Simulation summary

Si-Si scission by NH2O⁻(aq) (Si model cluster: SiH(SiH3)(OH)-SiH3), 3 extra explicit H2O, [etchant] = 1 M, associative pathway / LC-ωPBE-D3(BJ)/SMD//B3LYP-D4 (remark: this method missed its lab check) / activation free energy at 25 °C (largest rise from the reactants or any earlier minimum) 47.2 kJ/mol / per-bond log10 TST rate (rate in s⁻¹) for 1 M etchant at T = 25 °C 4.5
rupture of the Si–N linkage of SiF3–NHSi(NH2)3 (a molecular model of silicon nitride) on reaction with the F⁻ ion in water, 3 extra explicit H2O, [etchant] = 1 M, associative pathway / ωB97M-V/C-PCM//B3LYP-D4 (remark: this method missed its lab check; ωB97M-V's Si-N barriers are far below those from measured etch rates) / activation free energy at 25 °C (largest rise from the reactants or any earlier minimum) 45.9 kJ/mol / per-bond log10 TST rate (rate in s⁻¹) for 1 M etchant at T = 25 °C 4.7
Si–Si backbond cleavage by aqueous HF2⁻ at SiH-Si in the H-terminated Si9 dimer cluster model of Si(100), 3 extra explicit H2O, [etchant] = 1 M, associative pathway / ωB97M-V/SMD//B3LYP-D4 (remark: this method missed its lab check) / activation free energy at 25 °C (largest rise from the reactants or any earlier minimum) 103.2 kJ/mol / per-bond log10 TST rate (rate in s⁻¹) for 1 M etchant at T = 25 °C -5.3 / dilute-limit log k at 25 °C (k = second-order Eyring rate constant per bond in M⁻¹ s⁻¹) -5.3
HF2⁻-induced splitting of Ti(OH)3-OTi(OH)3 (TiO2 model cluster) at its Ti–O bond under aqueous conditions, 6 additional explicit waters, etchant concentration 1 mol/L, via initial coordination of the entering group to the metal / r2SCAN-D4/SMD//B3LYP-D4 (remark: this method missed its lab check; a lower path may exist; the metal has fewer neighbors than in many solids, so may react far more easily than its film; the metal may hold too few waters; ωB97M-V's barriers on metals are below measured ones; forms with a further bridge, which can be much lower, were left out) / activation free energy at 25 °C (largest rise from the reactants or any earlier minimum) 37.4 kJ/mol / per-bond log10 TST rate (rate in s⁻¹) for 1 M etchant at T = 25 °C 6.2
aqueous-phase Si–N bond scission via acidic hydrolysis with H3O⁺ at the SiF2-NH site of a SiF2NH(SiH2NH) ring cluster representing silicon nitride, 3 more waters included explicitly, 1 mol dm⁻³ etchant, proceeds directly with no adduct / DLPNO-CCSD(T)/CBS//B3LYP-D4 plus ωB97M-V/SMD solvation (remark: this method missed its lab check; rough, as its top isn't a saddle; ωB97M-V's Si-N barriers are far below those from measured etch rates) / activation free energy at 25 °C (largest rise from the reactants or any earlier minimum) 39.0 kJ/mol / per-bond log10 TST rate (rate in s⁻¹) for 1 M etchant at T = 25 °C 6.0
the aqueous cleavage of the Ge-Si bond of Ge(SiH3)(OH)F-SiH3 (a cluster model of SiGe) by HF, 3 further explicit waters, etchant at 1 mol/L, an alternative to the lowest path found, associative path / ωB97M-V/C-PCM//B3LYP-D4 (remark: this method missed its lab check; ωB97M-V's barriers for Ge and SiGe are far above those from measured etch rates) / activation free energy at 25 °C (largest rise from the reactants or any earlier minimum) 171.0 kJ/mol
aqueous Si(OH)3-F + OH⁻ reaction (Si-F bond broken), 1 explicit waters beyond the reactants, c(etchant) = 1 mol/L, associative / r2SCAN-D4/SMD//B3LYP-D4 (remark: this method missed its lab check; with so few waters the barrier may be far off) / activation free energy at 25 °C (largest rise from the reactants or any earlier minimum) 43.8 kJ/mol / per-bond log10 TST rate (rate in s⁻¹) for 1 M etchant at T = 25 °C 5.1
attack of aqueous HF that severs the Zn–O bond of Zn(OH)(H2O)2–OZn(OH)(H2O)2 (a molecular model of indium, gallium, zinc or tin oxides such as IGZO or ITO), explicit solvation by 3 extra H2O, etchant conc. 1 M, alternate mechanism to the lowest found, via initial addition of the new ligand to the metal / ωB97M-V/SMD//B3LYP-D4 (remark: this method missed its lab check; the metal has fewer neighbors than in many solids, so may react far more easily than its film; the metal may hold too few waters; ωB97M-V's barriers on metals are below measured ones; forms with a further bridge, which can be much lower, were left out) / activation free energy at 25 °C (largest rise from the reactants or any earlier minimum) 33.5 kJ/mol
Ge-H cleavage, Ge(SiH3)3-H cluster for SiGe, F⁻ with NH4⁺, aqueous, direct mechanism with no adduct intermediate, 3 additional explicit waters, preformed etchant complex at 1 mol/L / LC-ωPBE-D3(BJ)/SMD//B3LYP-D4 (remark: this method missed its lab check; ωB97M-V's barriers for Ge and SiGe are far above those from measured etch rates) / activation free energy at 25 °C (largest rise from the reactants or any earlier minimum) 160.1 kJ/mol / per-bond log10 TST rate (rate in s⁻¹) for 1 M preassociated etchant at T = 25 °C -15.3
Si-Si scission by HF2⁻(aq) (Si model cluster: SiH2(SiH3)-SiH3), 6 extra explicit H2O, [etchant] = 1 M, associative pathway / r2SCAN-D4/SMD//B3LYP-D4 (remark: this method missed its lab check; rough, as its top isn't a saddle) / activation free energy at 25 °C (largest rise from the reactants or any earlier minimum) 119.6 kJ/mol / per-bond log10 TST rate (rate in s⁻¹) for 1 M etchant at T = 25 °C -8.2
aqueous Si(GeH3)(OH)2-GeH3 + HF reaction (Si–Ge cleavage, SiGe cluster model), no explicit water beyond the model, etchant concentration 1 mol·L⁻¹, direct mechanism, no adduct formed / r2SCAN-D4/SMD//B3LYP-D4 (remark: this method missed its lab check; ωB97M-V's barriers for Ge and SiGe are far above those from measured etch rates) / activation free energy at 25 °C (largest rise from the reactants or any earlier minimum) 136.4 kJ/mol / per-bond log10 TST rate (rate in s⁻¹) for 1 M etchant at T = 25 °C -11.1
Zr-O bond-breaking step in wet etching of ZrO2 (modeled by the Zr(OH)3-OZr(OH)3 cluster) by liquid water, 1 M etchant, no further explicit water, hydrolysis / r2SCAN-D4/SMD//B3LYP-D4 (remark: this method missed its lab check; the metal has fewer neighbors than in many solids, so may react far more easily than its film; the metal may hold too few waters; ωB97M-V's barriers on metals are below measured ones; forms with a further bridge, which can be much lower, were left out) / activation free energy at 25 °C (largest rise from the reactants or any earlier minimum) 53.9 kJ/mol / log10(k_Eyring/s⁻¹) per bond at 25 °C in pure water 3.4
aqueous-phase silicon–oxygen bond scission by OH⁻ in silicon oxynitride modeled as the Si(OSiH3)2(NH2)-OSiH3 cluster, 3 extra explicit H2O, [etchant] = 1 M, associative pathway / LC-ωPBE-D3(BJ)/SMD//B3LYP-D4 (remark: this method missed its lab check; probably overstates the barrier, as another protonated group would leave first) / Gibbs energy of activation at 25 °C taken as the largest increase from the reactants or any preceding minimum on or off the reaction path 53.9 kJ/mol
Hf-O bond-breaking step in wet etching of HfO2 (modeled by the Hf(OH)3-OHf(OH)3 cluster) by liquid water, hydrolysis in pure water, 2 additional explicit water molecules / ωB97M-V/SMD//B3LYP-D4 (remark: this method missed its lab check; the metal has fewer neighbors than in many solids, so may react far more easily than its film; the metal may hold too few waters; ωB97M-V's barriers on metals are below measured ones; forms with a further bridge, which can be much lower, were left out) / activation free energy at 25 °C (largest rise from the reactants or any earlier minimum) 53.3 kJ/mol / log10(k_Eyring/s⁻¹) per bond at 25 °C in pure water 3.5
the aqueous cleavage of the Si-O bond of Si(C6H5)(OH)2-OSiH3 (a cluster model of a low-k film or a silane's monolayer) by water (helped by H3PO4), 3 further explicit waters, etchant at 1 mol/L, associative path / PBE0-D3(BJ)/SMD//B3LYP-D4 (remark: this method missed its lab check) / activation free energy at 25 °C (largest rise from the reactants or any earlier minimum) 79.1 kJ/mol / per-bond log10 TST rate (rate in s⁻¹) for 1 M etchant at T = 25 °C -1.1
wet hydrolysis step breaking the Si–C bond of SiF3–CH2OH, a low-k film cluster model with or without prior plasma exposure, neat H₂O, associative path, 3 added explicit H₂O / ωB97M-V/SMD//B3LYP-D4 (remark: this method missed its lab check) / activation free energy at 25 °C (largest rise from the reactants or any earlier minimum) 131.5 kJ/mol / log10(k_Eyring/s⁻¹) per bond at 25 °C in pure water -10.3